First-principles data

crystal  system  theory  remark  quadrupole coupling C_Q of ⁷¹Ga [MHz]  field-gradient asymmetry η
glassy Ga2O3  Ga atom (bonded to 4 O; 3.24 Å from the defect) at an O vacancy holding one H (charge +1; as H on metal; the missing O was bonded to 3 Ga; nearest metals Ga at 1.9 Å, Ga at 2.2 Å, Ga at 2.2 Å, Ga at 3.2 Å and Ga at 3.4 Å)  r²SCAN  such values missed their lab check; a learned potential made the glass; the sign means little, as η is near 1  -3.8  0.97
a-InGaO (In:Ga = 1:5)  Ga atom (bonded to 4 O; 3.69 Å from the defect) at an O vacancy with two H 3.9 and 4.1 Å away (charge 0; as two H on metals; the missing O was bonded to 3 Ga; the metals nearest to the vacant site are Ga at 2.1 Å, Ga at 2.1 Å, Ga at 2.8 Å, Ga at 2.9 Å and Ga at 2.9 Å)  r²SCAN  such values missed their lab check; a learned potential made the glass; includes a lasting rearrangement of the glass  11.5  0.57